Computed values

KF (100)/La$_2$O$_2$Se (01$\bar{1}$1) junction by r2SCAN+rVV10 with HSE06 band edges → VBO (KF relative to La$_2$O$_2$Se) -4.36 eV, CBO (KF relative to La$_2$O$_2$Se) 0.783 eV
CdF$_2$ (111)/Xe (111) junction by r2SCAN+rVV10 with HSE06 band edges → VBO (CdF$_2$ relative to Xe) -1.55 eV, CBO (CdF$_2$ relative to Xe) -3.30 eV
CuScO$_2$ (11$\bar{2}$0)/Ge (100) junction by r2SCAN+rVV10 with HSE06 band edges → VBO (CuScO$_2$ relative to Ge) -1.87 eV, CBO (CuScO$_2$ relative to Ge) 1.11 eV
Ibam Ba2ZnAs2(010) on Pm-3m Ca3SnO(110), fit 2 by r2SCAN+rVV10 with HSE06 band edges → VBO (Ba$_2$ZnAs$_2$ relative to Ca$_3$SnO) -1.51 eV, CBO (Ba$_2$ZnAs$_2$ relative to Ca$_3$SnO) -0.638 eV